At the DFT-LDA level, Fe5Ni3 [Cmmm] (+2.4% biaxial strain in the (100) plane, other dimensions held) (remark: doubtful) shows a density of states within about 0.2 eV of the Fermi level of 1.289 states/eV per atom, a spin polarisation near the Fermi level of 18.04 %, a largest spin moment on one atom of 2.003 μB, an energy relative to the unstrained cell of 19.32 meV/atom and a mean in-plane stress, positive in tension of 12.56 GPa.
At the GGA-PBEsol level, KNCO [R3m, No. 160] shows an energy of formation of -1.02 eV per atom.
According to GGA-PBEsol, Ni$_{2}$PtCo$_{9}$ [P4/mmm, No. 123] (+4.5% biaxial strain in the (001) plane) has a lattice constant a of 3.678 Å, a lattice constant c of 9.881 Å, a density of 10.47 g/cm³, a mean distance to the nearest neighbour of 2.449 Å, a shortest distance from Ni to its first shell of neighbours of 2.430 Å and a longest distance from Ni to its first shell of neighbours of 2.601 Å.
At the GGA-PBEsol level, Na$_{2}$TeCl$_{3}$Br$_{3}$ [R3m, No. 160] shows a hole mass (harmonic mean over directions) of 1.489 m_e.
According to DFT-LDA, an atomically thin sheet of nickel(II) oxide (-0.75% biaxial strain in its plane) has a density of states within about 0.2 eV of the Fermi level of 0.777 states/eV per atom, a spin polarisation near the Fermi level of -32.39 % and a largest spin moment on one atom of 0.761 μB.
According to PBE+U, ordered Hg$_{0.5}$Zn$_{0.5}$S [P3m1, No. 156] has a calculated smallest direct gap of 0.451 eV.
At the DFT-LDA level, HgZn$_{2}$S$_{2}$Se [Cm, No. 8] (remark: doubtful) shows a mean electronic relative permittivity of 8.161 and a long-wavelength refractive index (mean over directions) of 2.857.
At the DFT-LDA level, α-vanadium(V) oxide (+3% biaxial strain in the (100) plane, other dimensions held) (remark: doubtful: it relaxed to a cell whose proportions differ from the given one's by over 8%) shows a mean electron mass of 2.03 electron masses.